First-principles data

* CrMo2Nb3C6 in C2/m, No. 12: PBEsol mass density 7.766 g cm⁻³, average nearest-neighbor distance ⟨d_NN⟩ 2.166 angstrom, length of lattice vector a 12.31 angstrom, unit-cell parameter b 2.960 angstrom, c-axis length 7.590 angstrom, lattice parameter β (conventional cell) 113.1 °
* Al4PdPt3Sr2 in P-4m2, No. 115: LDA density of states within about 0.4 eV of the Fermi energy 0.496 states/eV per atom
* Ni3IrGe2 in Pmc21, No. 26: LDA density of states within about 0.4 eV of the Fermi energy 0.422 states/eV per atom
* AlAgLa4 in P4/mmm, No. 123: r²SCAN+rVV10 volume 29.4 Å³/atom